Simulation summary

## amorphous gallium zinc oxide with an atomic Ga:Zn ratio of 2:1, Ga atom (with a share of the trapped electrons; neighbours O at 1.85, 1.88 and 1.97 Å; nearest metal Ga at 2.65 Å; 1.42 Å from the defect) at an O vacancy (charge 0; the missing O was bonded to 2 Ga and 1 Zn; nearest metals Ga at 1.4 Å, Ga at 1.5 Å, Zn at 2.1 Å, Zn at 3.1 Å and Ga at 3.1 Å)
HSE06 ΔSCF on r²SCAN geometries results
remark: not checked against measurements; a learned potential made the glass
Ga 2p chemical shift in binding energy, referenced to the average of all Ga sites in the defect-free film: -0.42 eV

## amorphous phase of In-Ga-Zn-O with 2:3:1 cation stoichiometry, Ga atom (with a share of the trapped electrons; neighbours O at 1.86, 1.88 and 1.94 Å; nearest metal In at 3.07 Å; 1.67 Å from the defect) at an O vacancy (charge 0; the missing O was bonded to 2 In and 2 Ga; nearest metals Ga at 1.7 Å, In at 1.9 Å, Ga at 2.6 Å, In at 2.7 Å and Ga at 3.6 Å)
HSE06 ΔSCF on r²SCAN geometries results
remark: not checked against measurements; a learned potential made the glass
Ga 2p chemical shift in binding energy, referenced to the average of all Ga sites in the defect-free film: -1.07 eV

## amorphous phase of In-Ga-Zn-O with 3:2:1 cation stoichiometry, Ga atom (with a share of the trapped electrons; neighbours O at 1.85, 1.90 and 1.95 Å; nearest metal Ga at 2.44 Å; 1.77 Å from the defect) at an O vacancy (charge 0; the missing O was bonded to 2 In and 2 Ga; nearest metals Ga at 1.7 Å, Ga at 1.8 Å, In at 2.0 Å, In at 2.4 Å and In at 3.5 Å)
HSE06 ΔSCF on r²SCAN geometries results
remark: not checked against measurements; a learned potential made the glass; includes a lasting rearrangement of the glass
Ga 2p chemical shift in binding energy, referenced to the average of all Ga sites in the defect-free film: -0.03 eV

## amorphous In-Ga-Zn oxide (In:Ga:Zn = 1:3:6), Ga atom (with a share of the trapped electrons; neighbours O at 1.88, 1.91 and 1.92 Å; nearest metal Zn at 2.56 Å; 1.56 Å from the defect) at an O vacancy (charge 0; the missing O was bonded to 1 Ga and 3 Zn; nearest metals Zn at 1.4 Å, Ga at 1.6 Å, Zn at 2.4 Å, Zn at 2.6 Å and Zn at 3.3 Å)
r²SCAN ΔSCF results
remark: not checked against measurements; a learned potential made the glass; includes a lasting rearrangement of the glass
Ga 2p chemical shift in binding energy, referenced to the average of all Ga sites in the defect-free film: -0.75 eV

## zinc-blende GaP [F4̄3m, cubic], technetium substitutional on gallium, charge 0, atom: Ga with 4 P at 2.36 to 2.38 Å, 3.9 Å from the defect
PBEsol ΔSCF on r²SCAN geometries results
remark: such values missed their lab check, which had only other elements; one k-point can split like atoms by about 0.3 eV
change in gallium 2p binding energy from its perfect-crystal value: -0.12 eV

## Al2SiO5/GaN(0001) interface, Ga atom (bonded to 3 N at 1.87 to 1.89 Å and 1 H at 1.95 Å; bonded to the added H; 3.4 Å into the GaN from the interface at the N face (000-1) of GaN) at interstitial H (charge +1; 5.4 Å into the GaN from the interface at the N face (000-1) of GaN) in a stack
HSE06 ΔSCF results
remark: atoms' shifts narrowly missed their lab check; one small model of the interface
defect-induced shift in the Ga 2p binding energy of the same atom: 1.26 eV

## SiO2/GaN stack with interfaces on the polar GaN faces, Ga atom (bonded to 2 N at 2.14 to 2.17 Å with an angle of 96°; 2.3 Å from the defect's centre; 0.2 Å into the GaN from the interface at the Ga face (0001) of GaN) at an N vacancy (charge -1; 1.3 Å into the GaN from the interface at the Ga face (0001) of GaN) in a stack
HSE06 ΔSCF results
remark: atoms' shifts narrowly missed their lab check; one small model of the interface; atoms move off their sites
Ga 2p XPS peak shift towards higher binding energy from the mean peak position inside defect-free GaN: -1.32 eV

## GaAs, C-for-As substitution complexed with antisite As on the Ga sublattice (C_As–As_Ga), charge +1, atom: Ga with 1 C at 2.12 Å and 3 As at 2.50 to 2.52 Å, 2.1 Å from the defect
PBEsol ΔSCF on r²SCAN geometries results
remark: such values missed their lab check, which had only other elements; one k-point can split like atoms by about 0.3 eV
change in gallium 2p binding energy from its perfect-crystal value: 0.24 eV

## SiO2/Al0.25Ga0.75N stack with interfaces on the polar Al0.25Ga0.75N faces, Ga atom (bonded to 1 H at 1.88 Å and 4 N at 1.97 to 2.02 Å; bonded to the added H; 3.9 Å into the Al0.25Ga0.75N from the interface at the N face (000-1) of Al0.25Ga0.75N) at interstitial H (charge -1; 4.5 Å into the Al0.25Ga0.75N from the interface at the N face (000-1) of Al0.25Ga0.75N) in a stack
HSE06 ΔSCF results
remark: atoms' shifts narrowly missed their lab check; one small model of the interface
Ga 2p XPS peak shift towards higher binding energy from the mean peak position inside defect-free Al0.25Ga0.75N: -0.58 eV

## amorphous indium gallium oxide with an atomic In:Ga ratio of 1:1, Ga atom (neighbours O at 1.81, 1.88 and 1.97 Å; H at 1.56 Å; nearest metal Ga at 2.77 Å; 1.56 Å from the defect) at an O vacancy holding one H (charge -1; as H on metal; the missing O was bonded to 1 In and 2 Ga; nearest metals Ga at 2.0 Å, Ga at 2.2 Å, In at 2.3 Å, In at 2.8 Å and In at 3.5 Å)
r²SCAN ΔSCF results
remark: not checked against measurements; a learned potential made the glass; metals trap two of the electrons, and in HSE06 such forms are almost never as stable as charge +1; includes a lasting rearrangement of the glass; without the cell's charged background, about 0.2 eV higher per unit of positive charge
Ga 2p chemical shift in binding energy, referenced to the average of all Ga sites in the defect-free film: 0.41 eV

## amorphous Ga-Zn oxide (Ga:Zn = 1:1), metal with a share of the trapped electrons at interstitial H (charge -1; with two electrons trapped on metals)
HSE06 ΔSCF on r²SCAN geometries results
remark: not checked against measurements; a learned potential made the glass; without the cell's charged background, about 0.2 eV higher per unit of positive charge; some sites may ionize in a larger cell; most sites include a lasting rearrangement of the glass
Ga 2p binding energy minus its mean value in the defect-free film (averaged over 38 Ga sites): -0.58 eV
minimum Ga 2p core-level shift (CLS) across 38 Ga sites, referenced to the mean Ga binding energy in the defect-free film: -1.17 eV
ΔBE(Ga 2p) relative to the Ga mean in the defect-free film (max of 38 Ga sites): 0.05 eV
Zn 2p binding energy minus its mean value in the defect-free film (averaged over 27 Zn sites): -0.16 eV
minimum Zn 2p core-level shift (CLS) across 27 Zn sites, referenced to the mean Zn binding energy in the defect-free film: -0.79 eV
ΔBE(Zn 2p) relative to the Zn mean in the defect-free film (max of 27 Zn sites): 0.65 eV

## amorphous phase of In-Ga-Zn-O with 2:1:2 cation stoichiometry, Ga atom (neighbours O at 1.84, 1.86, 1.87 and 1.89 Å; nearest metal In at 2.96 Å), quenched sample no. 5, free of defects
HSE06 ΔSCF on r²SCAN geometries results
remark: not checked against measurements; a learned potential made the glass
Ga 2p chemical shift in binding energy, referenced to the average of all Ga sites in the defect-free film: -0.02 eV

## amorphous phase of In-Ga-Zn-O with 1:1:2 cation stoichiometry, Ga atom (with a share of the trapped electrons; neighbours O at 1.94, 1.98 and 2.00 Å; nearest metal Zn at 2.49 Å; 4.29 Å from the defect) at interstitial H (charge -1; as a hydroxyl; nearest metals Zn at 2.4 Å, Zn at 2.5 Å, Zn at 2.6 Å, Zn at 2.7 Å and In at 2.8 Å)
r²SCAN ΔSCF results
remark: not checked against measurements; a learned potential made the glass; it may ionize in a larger cell; metals trap two of the electrons, and in HSE06 such forms are almost never as stable as charge +1; without the cell's charged background, about 0.2 eV higher per unit of positive charge
Ga 2p chemical shift in binding energy, referenced to the average of all Ga sites in the defect-free film: -0.69 eV

## Si3N4/Al0.25Ga0.75N stack with interfaces on the polar Al0.25Ga0.75N faces, Ga atom (bonded to 1 H at 1.55 Å and 3 N at 1.98 to 1.99 Å; bonded to the added H; 0.7 Å into the Al0.25Ga0.75N from the interface at the metal face (0001) of Al0.25Ga0.75N) at interstitial H (charge -1; 0.9 Å into the amorphous Si3N4 from the interface at the metal face (0001) of Al0.25Ga0.75N) in a stack
PBEsol ΔSCF on HSE06 geometries results
remark: atoms' shifts narrowly missed their lab check; one small model of the interface; a bond of the stack has broken
Ga 2p XPS peak shift towards higher binding energy from the mean peak position inside defect-free Al0.25Ga0.75N: -0.75 eV
Ga 2p initial-state shift with respect to the average binding energy in the interior of the Al0.25Ga0.75N without the defect: -0.69 eV
core-hole relaxation part of the Ga 2p chemical shift with respect to the mean line inside the defect-free Al0.25Ga0.75N: -0.06 eV

## amorphous Ga2O3, Ga atom (neighbours O at 1.81, 1.89, 1.89 and 1.89 Å; nearest metal Ga at 2.96 Å), defect-free, quenched sample 6
r²SCAN ΔSCF results
remark: not checked against measurements; a learned potential made the glass
Ga 2p chemical shift in binding energy, referenced to the average of all Ga sites in the defect-free film: -0.07 eV

## amorphous phase of In-Ga-Zn-O with 1:4:1 cation stoichiometry, Ga atom (neighbours O at 1.77, 1.80 and 1.82 Å; nearest metal Zn at 3.12 Å; 2.39 Å from the defect) at an O vacancy (charge +2; the missing O was bonded to 1 In, 1 Ga and 1 Zn; nearest metals Ga at 2.4 Å, Zn at 2.6 Å, In at 2.6 Å, Ga at 2.8 Å and Ga at 2.9 Å)
LAK ΔSCF on r²SCAN geometries results
remark: not checked against measurements; a learned potential made the glass; without the cell's charged background, about 0.2 eV higher per unit of positive charge
Ga 2p chemical shift in binding energy, referenced to the average of all Ga sites in the defect-free film: 1.34 eV

## amorphous phase of In-Ga-Zn-O with 2:1:3 cation stoichiometry, Ga atom (neighbours O at 1.81, 1.82, 1.87 and 1.90 Å; nearest metal Zn at 2.80 Å), quenched sample no. 5, free of defects
LAK ΔSCF on r²SCAN geometries results
remark: not checked against measurements; a learned potential made the glass
Ga 2p chemical shift in binding energy, referenced to the average of all Ga sites in the defect-free film: 0.21 eV

## all-amorphous HfO2-on-InGa3Zn2O8 stack, Ga atom (bonded to 4 O at 1.79 to 1.92 Å; 2.3 Å from the defect's centre; 2.0 Å into the amorphous InGa3Zn2O8 from the interface) at an O vacancy with added 2 F (charge 0; 2.4 Å into the amorphous InGa3Zn2O8 from the interface) in a stack
HSE06 ΔSCF results
remark: atoms' shifts narrowly missed their lab check; one small model of the interface
defect-induced shift in the Ga 2p binding energy of the same atom: 0.36 eV

## amorphous In-Ga oxide (In:Ga = 1:5), Ga atom (neighbours O at 1.88, 1.91, 1.95, 1.98 and 2.03 Å; nearest metal In at 3.05 Å; 2.95 Å from the defect) at interstitial H (charge +1; as a hydroxyl; nearest metals Ga at 2.4 Å, Ga at 2.5 Å, Ga at 2.9 Å, In at 3.0 Å and Ga at 3.1 Å)
LAK ΔSCF on r²SCAN geometries results
remark: not checked against measurements; a learned potential made the glass; includes a lasting rearrangement of the glass; without the cell's charged background, about 0.2 eV higher per unit of positive charge
Ga 2p chemical shift in binding energy, referenced to the average of all Ga sites in the defect-free film: -0.29 eV

## all-amorphous Al2O3-on-InGaZnO4 stack, Ga atom (bonded to 4 O at 1.80 to 1.91 Å; 4.6 Å from the defect's centre; 4.5 Å into the amorphous InGaZnO4 from the interface) at an O vacancy with added H (charge +3; 1.6 Å into the amorphous InGaZnO4 from the interface) in a stack
r²SCAN ΔSCF on HSE06 geometries results
remark: atoms' shifts narrowly missed their lab check; one small model of the interface; includes a wider rearrangement of the stack; an unsure alignment; atoms move off their sites; the passivant doesn't stay bonded at the defect
defect-induced shift in the Ga 2p binding energy of the same atom: 0.71 eV

## amorphous indium gallium oxide with an atomic In:Ga ratio of 1:2, Ga atom (neighbours O at 1.84, 1.86, 1.86 and 1.89 Å; nearest metal Ga at 3.22 Å; 2.24 Å from the defect) at interstitial H (charge +1; as a hydroxyl; nearest metals Ga at 2.2 Å, Ga at 2.4 Å, Ga at 2.5 Å, In at 2.9 Å and Ga at 3.3 Å)
r²SCAN ΔSCF results
remark: not checked against measurements; a learned potential made the glass; without the cell's charged background, about 0.2 eV higher per unit of positive charge
Ga 2p chemical shift in binding energy, referenced to the average of all Ga sites in the defect-free film: 0.18 eV

## amorphous phase of In-Ga-Zn-O with 2:1:1 cation stoichiometry, random atom, free of defects
r²SCAN ΔSCF results
remark: not checked against measurements; a learned potential made the glass
mean shift in Ga 2p core-electron binding energy (ΔCEBE) across 16 sites, measured from the gallium average in the defect-free film: -0.07 eV
Ga 2p BE shift vs. the defect-free film's Ga mean (lowest of 16 sites): -0.45 eV
Ga 2p chemical shift with respect to the average Ga 2p binding energy in the defect-free film, highest of 16 sites: 0.42 eV
1σ spread of the Ga 2p core-level binding-energy shift over 16 sites: 0.24 eV
Ga 2p XPS binding-energy shift from the element's average in the defect-free film (mean over the 10 sites 4-fold coordinated by O): -0.09 eV

## m-ZrO2, Ga-for-Zr substitution complexed with an Al-for-Zr substitution (Ga_Zr–Al_Zr), charge 0, atom: Ga with 5 O at 1.87 to 2.31 Å, part of the defect
HSE06 ΔSCF on r²SCAN geometries results
remark: such values missed their lab check, which had only other elements
Ga 2p XPS chemical shift vs. Ga on the Zr site (q = -1): 0.36 eV

## Al2O3 on the As-terminated In0.5Ga0.5As(001) surface, Ga atom (bonded to 1 O at 1.82 Å and 3 As at 2.50 to 2.61 Å; bonded to the added O; 2.5 Å into the In0.5Ga0.5As from the interface) at an As dangling bond (backed by one As, one Ga and one In) with O in place of the As (charge -2; 1.6 Å into the In0.5Ga0.5As from the interface) in a stack
PBEsol ΔSCF on HSE06 geometries results
remark: atoms' shifts narrowly missed their lab check; one small model of the interface; the alloy is an ordered stand-in; includes a wider rearrangement of the stack
defect-induced shift in the Ga 2p binding energy of the same atom: -0.70 eV
Ga 2p core-level shift in the initial-state approximation, with respect to the same atom in the absence of the defect: -0.98 eV
ΔE_B^final(Ga 2p), screening term only, vs. the same atom without the defect: 0.28 eV

## amorphous gallium zinc oxide with an atomic Ga:Zn ratio of 1:2, Ga atom (neighbours O at 1.84, 1.88 and 1.91 Å; H at 1.54 Å; nearest metal Zn at 2.79 Å; 1.54 Å from the defect) at an O vacancy holding one H (charge -1; as H on metal; the missing O was bonded to 3 Ga; nearest metals Ga at 1.5 Å, Ga at 1.9 Å, Ga at 2.0 Å, Zn at 2.5 Å and Zn at 3.4 Å)
r²SCAN ΔSCF results
remark: not checked against measurements; a learned potential made the glass; it may ionize in a larger cell; metals trap two of the electrons, and in HSE06 such forms are almost never as stable as charge +1; without the cell's charged background, about 0.2 eV higher per unit of positive charge
Ga 2p chemical shift in binding energy, referenced to the average of all Ga sites in the defect-free film: -0.46 eV

## Al2O3/GaN(0001) interface, Ga atom (bonded to 2 O at 1.84 to 1.97 Å and 2 N at 1.94 to 1.95 Å; 2.1 Å from the defect's centre; 0.3 Å into the GaN from the interface at the Ga face (0001) of GaN) at interstitial H (charge +1; 1.3 Å into the GaN from the interface at the Ga face (0001) of GaN) in a stack
HSE06 ΔSCF results
remark: atoms' shifts narrowly missed their lab check; one small model of the interface; the glass has partly ordered
Ga 2p XPS peak shift towards higher binding energy from the mean peak position inside defect-free GaN: 1.26 eV

## corundum (Al2O3), Ga-for-Al substitution complexed with a Ca-for-Al substitution (Ga_Al–Ca_Al), charge -1, atom: Ga with 6 O at 1.88 to 2.12 Å, part of the defect
PBEsol ΔSCF on r²SCAN geometries results
remark: such values missed their lab check, which had only other elements
Ga 2p XPS chemical shift vs. Ga on the Al site (q = 0): -0.45 eV

## Al0.25Ga0.75N grown pseudomorphically on GaN(0001), Ga atom (bonded to 3 N at 1.95 to 2.00 Å; 1.9 Å from the defect's centre; 3.5 Å into the GaN from the interface at the Ga face (0001) of GaN) at an N vacancy (charge 0; spin moment 1 μB; 4.2 Å into the GaN from the interface at the Ga face (0001) of GaN) in a stack
PBEsol ΔSCF on HSE06 geometries results
remark: atoms' shifts narrowly missed their lab check; one small model of the interface; the alloy is an ordered stand-in; the mean of any spin-split line
Ga 2p XPS peak shift towards higher binding energy from the mean peak position inside defect-free GaN: -0.20 eV

## all-amorphous HfO2-on-InGaZn4O7 stack, Ga atom (bonded to 3 O at 1.84 to 1.97 Å; 1.5 Å from the defect's centre; 3.8 Å into the amorphous InGaZn4O7 from the interface) at an O vacancy (charge 0; 2.7 Å into the amorphous InGaZn4O7 from the interface) in a stack
PBEsol ΔSCF on HSE06 geometries results
remark: atoms' shifts narrowly missed their lab check; one small model of the interface
ΔBE(Ga 2p) vs. the interior mean of defect-free amorphous InGaZn4O7: -0.32 eV
initial-state (IS) core-level shift ΔE_IS of Ga 2p, with the mean binding energy inside the defect-free amorphous InGaZn4O7 taken as zero: 0.39 eV
Ga 2p CLS, screening part (ref. mean line inside defect-free a-InGaZn4O7): -0.71 eV

## InGaZnO4 (amorphous, quench rate = 3 K/ps), Ga atom (neighbours O at 1.83, 1.86, 1.88 and 1.91 Å; nearest metal Ga at 2.84 Å; 2.13 Å from the defect) at an O vacancy (charge +2; the missing O was bonded to 1 Ga and 2 Zn; nearest metals Zn at 2.1 Å, Ga at 2.1 Å, Zn at 2.9 Å, In at 2.9 Å and Ga at 3.1 Å)
HSE06 ΔSCF on r²SCAN geometries results
remark: not checked against measurements; a learned potential made the glass; includes a lasting rearrangement of the glass; without the cell's charged background, about 0.2 eV higher per unit of positive charge
Ga 2p chemical shift in binding energy, referenced to the average of all Ga sites in the defect-free film: 0.53 eV